{"formula": "F-43m TiPtGe (110) with a P6_3/mmc C (0001) overlayer", "xc": "r2SCAN+rVV10", "remark": "this method failed a lab check: work of separation", "work of separation W_sep [J/m²]": 0.54}
{"formula": "Fd-3m Si (110) with a Pmc2_1 AlGaN2 (100) [wurtzite (11-20)] overlayer", "xc": "r2SCAN+rVV10", "work of separation W_sep [J/m²]": 2.60, "minimum atom–atom distance between film and substrate [Å]": 1.79, "interface dipole [eV]": -0.65}
{"formula": "P2_1/c MoO2 (010) with a Pm-3m ScAl3 (111) overlayer", "xc": "r2SCAN+rVV10", "work of separation W_sep [J/m²]": 2.65, "minimum atom–atom distance between film and substrate [Å]": 1.88, "Φ(ScAl3) − Φ(MoO2) [eV]": -1.69}
{"formula": "I-42m Zr3GeO8 (001) with a R-3m CdCN2 (01-12) overlayer", "xc": "r2SCAN+rVV10", "work of separation W_sep [J/m²]": 0.94, "minimum atom–atom distance between film and substrate [Å]": 2.17, "interface dipole [eV]": -0.99}
{"formula": "F-43m VFeSb (100) with a Pbca PdSe2 (001) overlayer", "xc": "r2SCAN+rVV10", "work of separation W_sep [J/m²]": 1.83, "minimum atom–atom distance between film and substrate [Å]": 2.37, "interface dipole [eV]": 0.84}
{"formula": "P6_3/mmc Ta2AlC (0001) with a Fm-3m ThGe (100) overlayer", "xc": "r2SCAN+rVV10", "work of separation W_sep [J/m²]": 3.32, "minimum atom–atom distance between film and substrate [Å]": 2.61, "Φ(ThGe) − Φ(Ta2AlC) [eV]": -1.24}
{"formula": "P63/mmc MoSe2(0001) on I4/mmm SnF4(001)", "xc": "r2SCAN+rVV10", "work of separation W_sep [J/m²]": 0.23, "minimum atom–atom distance between film and substrate [Å]": 3.07, "interface dipole [eV]": -1.83}
{"formula": "P6/mmm TiB2 (0001) with a R-3m Bi (0001) overlayer", "xc": "r2SCAN+rVV10", "work of separation W_sep [J/m²]": 2.19, "minimum atom–atom distance between film and substrate [Å]": 2.77, "Φ(Bi) − Φ(TiB2) [eV]": -0.74}
{"formula": "Pm-3m RuAl (100) with an I-42m V3S (110) overlayer", "xc": "r2SCAN+rVV10", "work of separation W_sep [J/m²]": 4.75, "minimum atom–atom distance between film and substrate [Å]": 2.15, "Φ(V3S) − Φ(RuAl) [eV]": -1.04}
{"formula": "Fm-3m PtIn2 (111) with a Fddd TiGe2 (010) overlayer", "xc": "r2SCAN+rVV10", "work of separation W_sep [J/m²]": 1.58, "minimum atom–atom distance between film and substrate [Å]": 2.49, "Φ(TiGe2) − Φ(PtIn2) [eV]": 0.34}
{"formula": "P4_2/nmc ZrO2 (001) with a Pmmn CuTe (001) overlayer", "xc": "r2SCAN+rVV10", "remark": "this method failed a lab check: work of separation", "work of separation W_sep [J/m²]": 0.29}
{"formula": "I4/mmm ZrAl3(001) on P63/mmc LaSeF(10-10)", "xc": "r2SCAN+rVV10", "remark": "this method failed a lab check: work of separation", "work of separation W_sep [J/m²]": 0.58}